Computed values

Crystal, Symmetry, Method, Remark, Result
ordered Al0.5In0.25Ga0.25N, Cm, r²SCAN, -, directionally averaged hole effective mass (harmonic mean) 0.619 m₀; maximum zone-centre phonon frequency ω_max of the modelled cell 727.2 cm-1; ΔE_mix vs. Cm In3GaN4 and Cm Al3GaN4 53.51 meV per atom
AlNbAs2Br2, Pm, WC, doubtful: the gap is so narrow that the bands may be inverted, directionally averaged hole effective mass (harmonic mean) 0.668 m₀